When Mg₂Hf₃Ag₂ in Cmmm, no. 65 is calculated with r²SCAN, the L* value is 86, the color coordinate a* is -3, the CIE b* is 5 and the chroma C* is 5.
When LiLa₂FeO₆ in R-3, no. 148 is calculated with r2SCAN+U, the compression modulus is 128 GPa.
We ran r²SCAN on Hf₂Zr₂O in P4/mmm, no. 123 and found that its DOS at the Fermi level is 0.67 per eV per atom.
We ran r2SCAN+rVV10 on KGe₂Te₄ in Cm, no. 8 and found that its principal EFG component Vzz at the K site is -1.76 ×10²¹ V/m², its quadrupole asymmetry parameter for potassium is 0.69, its size of the K NMR quadrupolar coupling CQ is 2.56 MHz and its frequency of the uppermost K NQR line is 1.38 MHz.
When Ba₂SrMoO₆ in C2/m, no. 12 is calculated with r²SCAN, the electron density-of-states effective mass is 1.3 m_0, the effective DOS Nc (T = 300 K) is 3.6e+19 cm^-3, the energy separation to the next conduction band is 0.68 eV, the effective mass of holes is 3.2 m_0, the hole density-of-states effective mass is 3.8 m_0 and the hole effective density of states (Nv) at 300 K is 1.8e+20 cm^-3.
We ran r²SCAN on Na₂Cr₂USe₆ in C2/m, no. 12 and found that its formation energy per atom is -1.23 eV per atom.
We ran r²SCAN on Ti₄PdCu in P4/mmm, no. 123 and found that its principal EFG component Vzz at the Pd site is -2.52 ×10²¹ V/m², its quadrupole asymmetry parameter for palladium is 0.00, its size of the Pd NMR quadrupolar coupling CQ is 40.2 MHz, its frequency of the uppermost Pd NQR line is 12.0 MHz, its principal EFG component Vzz at the Cu site is -4.76 ×10²¹ V/m² and its quadrupole asymmetry parameter for copper is 0.00.
We ran r²SCAN on NaGe₆As₆ in C2/m, no. 12 and found that its compression modulus is 28 GPa.
When Pd₆GaAl₂ in P4₂/mnm, no. 136 is calculated with r²SCAN, the mean atoms-in-molecules (AIM) charge on Pd is -0.73 e, the mean atoms-in-molecules (AIM) charge on Ga is 0.70 e and the mean atoms-in-molecules (AIM) charge on Al is 1.83 e.
When FeAu₂ in I4/mmm, no. 139 is calculated with r²SCAN, the wavelength of the dip in R(λ) is 540 nm and the reflectance at the dip is 60 %.
When La₄Ni₂Sn₅ in C2/m, no. 12 is calculated with r²SCAN (remark: metallic, and in good metals electrons carry most of the heat), the K/G is 1.86, the longitudinal acoustic velocity is 3.99 km s⁻¹, the speed of sound (transverse waves) is 2.23 km s⁻¹, the mean sound velocity vm is 2.49 km s⁻¹, the Debye temperature is 249 K and the lower limit of lattice thermal conductivity is 0.53 W/(m·K).
When C13H17BrN2O in P21 is calculated with r2SCAN+rVV10, the formation energy per atom is -0.16 eV per atom.
We ran r2SCAN+U+rVV10 on CsMnBr₂Cl in P4/mmm, no. 123 and found that its formation energy per atom is -1.73 eV per atom.
We ran r²SCAN on Sc3Au4Zn2In2 in P-3m1 and found that its calculated Eg is 0.00 eV.
When RbNaPuS₃ in P2₁/m, no. 11 is calculated with r2SCAN+rVV10, the mean atoms-in-molecules (AIM) charge on Rb is 0.80 e, the mean atoms-in-molecules (AIM) charge on Na is 0.86 e, the mean atoms-in-molecules (AIM) charge on Pu is 1.95 e and the mean atoms-in-molecules (AIM) charge on S is -1.21 e.
When BeIn₂Cl₄ in I-42m, no. 121 is calculated with HSE06, the calculated min. direct gap is 0.58 eV and the calculated band gap including spin-orbit coupling is 0.60 eV.
When AgNiScF₆ in P-31c, no. 163 is calculated with r2SCAN+U shifted to the HSE06 gap, the static refractive index n(0) is 1.53, the high-frequency relative permittivity is 2.35, the refractive index n (λ = 589 nm) is 1.54, the birefringence Δn at long wavelengths is 0.025, the birefringence Δn at 589 nm is 0.026 and the Abbe's number is 61.
We ran r²SCAN on La4ZnGa2 in R-3m and found that its (ρλ)_max (worst transport axis) is 23.6 ×10⁻¹⁶ Ω m².
When FeNi₂Pt₈ in C2/m, no. 12 is calculated with r²SCAN, the average QTAIM atomic volume of Fe is 9.4 Å3, the average QTAIM atomic volume of Ni is 10.1 Å3 and the average QTAIM atomic volume of Pt is 16.0 Å3.
When Sb₅O₇I in P-62c, no. 190 is calculated with r2SCAN+rVV10, the average QTAIM atomic volume of Sb is 20.8 Å3, the average QTAIM atomic volume of O is 14.5 Å3 and the average QTAIM atomic volume of I is 45.5 Å3.
We ran r2SCAN with spin–orbit coupling on BiIn₂TaO₈ in Cmmm, no. 65 and found that its r2SCAN+SOC band gap is 0.70 eV.
We ran r2SCAN+rVV10 on ordered VTe₁.₅Se₀.₅ in C2/m, no. 12 and found that its spontaneous magnetization is 0.21 T and its electron spin polarisation at εF is 55 %.
We ran r²SCAN on MgCoB in P4/nmm, no. 129 and found that its hyperbolic window width is 0.00 eV and its mean interband ε″ (800–2500 nm) is 29.
When Li₄CuTeO₆ in C2, no. 5 is calculated with r2SCAN shifted to the HSE06 gap, the static refractive index n(0) is 1.79, the high-frequency relative permittivity is 3.21, the refractive index n (λ = 589 nm) is 1.81, the birefringence Δn at long wavelengths is 0.090, the birefringence Δn at 589 nm is 0.102 and the Abbe's number is 45.